A surface Co atom (bonded to 9 Co, and to O of the adsorbate; 0.3 Å above the adsorbate-free surface's top heavy atom) beside intact adsorbed N2O on clean Co(0001) surface (coverage 1.19 × 10¹⁴ cm⁻²) was studied in RPBE ΔSCF on r²SCAN+rVV10 geometries (remark: at best metastable, as a reacted form is lower; about the mean of a spin-split line), where its core-level Co 2p3/2 binding-energy shift (relative to the substrate's own line) equals -0.06 eV.
Within HSE06 on r²SCAN geometries, an O atom (of a hydroxyl; neighbours Zn at 1.97 Å (which has 4 O), In at 2.14 Å (6 O); H at 1.004 Å; 1.0 Å from the defect) at interstitial H (charge -1; as a hydroxyl; nearest metals Zn at 2.3 Å, In at 2.5 Å, Zn at 2.6 Å, In at 2.8 Å and In at 2.8 Å) in amorphous In-Ga-Zn oxide (In:Ga:Zn = 2:1:3) (remark: such values missed their lab check; a learned potential made the glass; it may ionize in a larger cell; metals trap two of the electrons, and in HSE06 such forms are almost never as stable as charge +1) is found to have a quadrupole coupling C_Q of ¹⁷O of 5.43 MHz and a field-gradient asymmetry η of 0.12.
Within rev-vdW-DF2, the band of the O-H stretch of hydrogen-bonded OH bonded to Si (2 modes per cell) at the reacting site after the step O-MoCl4* + N2H4 → O-MoCl3(NHNH2)* + HCl (earlier: MoCl5 binds at O-H and loses Cl as HCl) on α-cristobalite SiO2(101) slab bearing 4.9 single silanols (≡Si-OH) per square nanometer of surface (simulation cell of 1.6 nm²) (remark: such values missed their lab check in r2SCAN+rVV10; the product may have lower forms) is found to have a harmonic wavenumber (intensity-weighted mean) of 3429 cm-1.
the second transition state in the aqueous cleavage of the Si-N bond of SiF3-NHSiH3 (a cluster model of silicon nitride) by OH⁻ (1 further explicit water, etchant at 1 mol/L, associative path; at this point: Si-N breaks and 2 H transfers) was studied in B3LYP-D4/C-PCM, where its Si-N distance (bond to the leaving group) equals 1.933 Å and its magnitude of the imaginary frequency equals 522 cm-1.